[DFT (PBEsol)] cubic hafnium nitride (Fm-3m), on the lattice of NbN: N(E) within ~0.2 eV of EF = 0.275 states/eV per atom, average Fermi velocity = 11.75 10⁵ m/s
[DFT (PBEsol)] Bi1 Sb1 Se3, atomically thin sheet: CBM depth below vacuum = 4.85 eV